Calculated properties

1. InGaZnO4 in the amorphous phase, Ga atom (bonded to 4 O; 3.71 Å from the defect) at an O vacancy holding one H (charge +1; as H on metal; the missing O was bonded to 3 In and 1 Ga; nearest metals Ga at 1.9 Å, In at 2.2 Å, In at 2.4 Å, In at 2.6 Å and Ga at 3.6 Å): DFT (r2SCAN) (remark: not checked against measurements; a learned potential made the glass; without the cell's charged background, about 0.2 eV higher per unit of positive charge; with the core hole its sign may differ) Ga 1s XPS binding energy shift (initial-state approximation) referenced to the mean of all Ga sites in the defect-free film 0.29 eV, initial-state Ga 1s core-level shift (CLS) from the same atom's binding energy in the pristine structure 0.12 eV